Co₄PtNi (P6/mmm) by DFT (PBEsol) => single-crystal elastic constant C13 136.3 GPa, single-crystal elastic constant C33 439.3 GPa, single-crystal elastic constant C44 44.16 GPa, largest local magnetic moment (spin contribution) 1.783 μ_B, Hill-averaged Poisson ratio 0.338, speed of sound (longitudinal, polycrystalline) 5.470 km s⁻¹
Mn₆SiGe₂ (P6̄2m) by r2SCAN meta-GGA => single-crystal elastic constant C13 109.4 GPa, single-crystal elastic constant C33 143.6 GPa, single-crystal elastic constant C44 96.91 GPa, largest local magnetic moment (spin contribution) 3.458 μ_B, Hill-averaged Poisson ratio 0.278, speed of sound (longitudinal, polycrystalline) 5.682 km s⁻¹
Sn3SeS5 (R3) by rVV10 => single-crystal elastic constant C13 17.35 GPa, single-crystal elastic constant C33 32.42 GPa, single-crystal elastic constant C44 9.86 GPa, Hill-averaged Poisson ratio 0.266
AsSCl (P6₃mc) by rev-vdW-DF2 => single-crystal elastic constant C13 10.81 GPa, single-crystal elastic constant C33 30.60 GPa, single-crystal elastic constant C44 8.99 GPa, Hill-averaged Poisson ratio 0.265
TaTi₂Ru (P4/mmm) by DFT (PBEsol) => single-crystal elastic constant C13 134.1 GPa, single-crystal elastic constant C33 246.2 GPa, single-crystal elastic constant C44 89.32 GPa, direction-averaged Drude plasma frequency 5.385 eV, ωp (basal plane) 5.988 eV, c-axis Drude plasma frequency 3.909 eV
Ba₂SH₂ (P3̄m1) by DFT-LDA => single-crystal elastic constant C13 28.41 GPa, single-crystal elastic constant C33 65.97 GPa, single-crystal elastic constant C44 22.37 GPa, Hill-averaged Poisson ratio 0.281, speed of sound (longitudinal, polycrystalline) 4.000 km s⁻¹, transverse acoustic velocity vT in polycrystalline form 2.208 km s⁻¹
InScO₂ (R3̄m) by DFT-LDA => single-crystal elastic constant C13 105.4 GPa, single-crystal elastic constant C33 296.8 GPa, single-crystal elastic constant C44 34.57 GPa, Hill-averaged Poisson ratio 0.342, speed of sound (longitudinal, polycrystalline) 6.004 km s⁻¹, transverse acoustic velocity vT in polycrystalline form 2.941 km s⁻¹
La₂Ru₃Fe (R3̄m) by DFT (PBEsol) => single-crystal elastic constant C13 117.7 GPa, single-crystal elastic constant C33 189.1 GPa, single-crystal elastic constant C44 12.78 GPa, largest local magnetic moment (spin contribution) 2.379 μ_B, Hill-averaged Poisson ratio 0.451, speed of sound (longitudinal, polycrystalline) 4.080 km s⁻¹
AgAu₂In (P4/mmm) by DFT (PBEsol) => single-crystal elastic constant C13 127.1 GPa, single-crystal elastic constant C33 142.4 GPa, single-crystal elastic constant C44 48.08 GPa, Hill-averaged Poisson ratio 0.427, speed of sound (longitudinal, polycrystalline) 3.253 km s⁻¹, transverse acoustic velocity vT in polycrystalline form 1.161 km s⁻¹
BaMgGeSe₄ (P4/nbm) by DFT (PBEsol) => single-crystal elastic constant C13 11.80 GPa, single-crystal elastic constant C33 61.16 GPa, single-crystal elastic constant C44 7.45 GPa, Hill-averaged Poisson ratio 0.298, speed of sound (longitudinal, polycrystalline) 3.021 km s⁻¹, transverse acoustic velocity vT in polycrystalline form 1.621 km s⁻¹
W₃Ta (P4/mmm) by r2SCAN meta-GGA => single-crystal elastic constant C13 191.5 GPa, single-crystal elastic constant C33 488.3 GPa, single-crystal elastic constant C44 115.7 GPa, Hill-averaged Poisson ratio 0.309, speed of sound (longitudinal, polycrystalline) 4.979 km s⁻¹, transverse acoustic velocity vT in polycrystalline form 2.617 km s⁻¹
NaLiZnTe₂ (P3m1) by DFT (PBEsol) => single-crystal elastic constant C13 13.94 GPa, single-crystal elastic constant C33 40.33 GPa, single-crystal elastic constant C44 11.41 GPa, Hill-averaged Poisson ratio 0.277, speed of sound (longitudinal, polycrystalline) 3.211 km s⁻¹, transverse acoustic velocity vT in polycrystalline form 1.784 km s⁻¹
Sc2Y (I4/mmm) by DFT (PBEsol) => single-crystal elastic constant C13 41.99 GPa, single-crystal elastic constant C33 64.65 GPa, single-crystal elastic constant C44 35.96 GPa, Hill-averaged Poisson ratio 0.288, speed of sound (longitudinal, polycrystalline) 4.621 km s⁻¹, transverse acoustic velocity vT in polycrystalline form 2.523 km s⁻¹
Sr₂CoAuO (P4/mmm) by DFT (PBEsol) => single-crystal elastic constant C13 41.96 GPa, single-crystal elastic constant C33 219.0 GPa, single-crystal elastic constant C44 31.56 GPa, largest local magnetic moment (spin contribution) 0.934 μ_B, Hill-averaged Poisson ratio 0.276, speed of sound (longitudinal, polycrystalline) 4.013 km s⁻¹
KLiBe₂Sb₂ (P3̄m1) by DFT (PBEsol) => single-crystal elastic constant C13 13.72 GPa, single-crystal elastic constant C33 52.90 GPa, single-crystal elastic constant C44 15.05 GPa, Hill-averaged Poisson ratio 0.239, speed of sound (longitudinal, polycrystalline) 4.207 km s⁻¹, transverse acoustic velocity vT in polycrystalline form 2.463 km s⁻¹
NaLiBe2As2 (P-3m1) by r2SCAN meta-GGA => single-crystal elastic constant C13 9.74 GPa, single-crystal elastic constant C33 52.97 GPa, single-crystal elastic constant C44 19.78 GPa, Hill-averaged Poisson ratio 0.194, speed of sound (longitudinal, polycrystalline) 5.588 km s⁻¹, transverse acoustic velocity vT in polycrystalline form 3.443 km s⁻¹